Crystal, Symmetry, Case, Functional, Remark, Computed bandgap energy [eV]
PbZn2Y2, "P4/mbm, #127", -, r2SCAN+rVV10, -, 0.00
TaVSi, P4/nmm, -, HSE, -, 0.00
Co6PdMn5, "Cmmm, #65", -, GGA-PBEsol, -, 0.00
Ge2SeTe, "Cm, #8", -1.5% biaxial strain in the (001) plane, HSE, -, 0.66
AlNi12P3, "P4/mmm, #123", at 12 GPa, HISS, -, 0.00
Ga6InP4Sb3, "Cm, #8", +1.5% uniaxial strain along [010], HSE, -, 0.81
H3Se2, P1, at 1 GPa, B3LYP, -, 3.84
SiGe8C7, P3m1, -, HSE, -, 0.00
Mn2CaCs2Te4, "C2/m, #12", -, HSE, not the ground state, 2.28
Ba4SbTe2I, "P2, #3", -, HSE, -, 1.15
V2Hf3C3N2, "I4/mmm, #139", on the lattice of Hf3Nb2C3N2, GGA-PBEsol, -, 0.00
C11H13ClN2O, "P-1, #2", +1% uniaxial strain along [100], B3PW91, -, 4.58
TlY3, "Pm-3m, #221", -0.75% biaxial strain in the (111) plane, HSE, -, 0.00
Pt2Fe, "I4_1/amd, #141", spins ferromagnetic, HSE12s, -, 0.00
Zr6GeSb, "Pm-3, #200", -, HSE, -, 0.00
Al3ScBN5, "Cm, #8", on the lattice of GaAl3BN5, v2-sregTM, -, 2.42